Task: estimate the r2SCAN+rVV10 result for RbPdAuCl6 (Cm).
Answer: modulus of the gold nuclear quadrupole coupling e²Qq/h 64.0 MHz and highest zero-field quadrupole resonance frequency of the Au nuclei 34.5 MHz

Task: estimate the r²SCAN result for Y4Ir2Au (R-3m, no. 166).
Answer: modulus of the gold nuclear quadrupole coupling e²Qq/h 6.38 MHz and highest zero-field quadrupole resonance frequency of the Au nuclei 3.19 MHz